compound, case, theory, remark, result
the reaction (EtCp)* → cyclo[C(CHCH3)CHCHCHCH]* + H* on Ru(10-11), -, optB88-vdW//rev-vdW-DF2, not checked against measurements, reaction energy (each species adsorbed separately) -0.56 eV
dissociation of adsorbed Mo(PF₂) into Mo* and PF₂* on Mo(110), -, rev-vdW-DF2, this method puts whole depositions too far uphill, reaction energy (each species adsorbed separately) -0.10 eV
amorphous SiO₂ film surface with an areal OH density of 4.1/nm², "reaction [C4H10O2Si]H* + Hf(NMe2)4 → [C4H10O2Si]Hf(NMe2)3* + HNMe2 (Hf(NMe2)4 = tetrakis(dimethylamido)hafnium) at a full inhibitor layer of butyltrihydroxysilane (bound by Si(nBu)(OH)3 + H* → SiC4H11O2* + H2O; 2.8 per nm²), 1.45 nm² periodic slab model", ωB97M-V//r²SCAN+rVV10, not checked against measurements; one patch of a glass that a learned potential made; the slab has a lower form, reaction energy (from the separated reactants to the adsorbed products) -2.29 eV; reaction energy (from the separated reactants to the separated products) -1.49 eV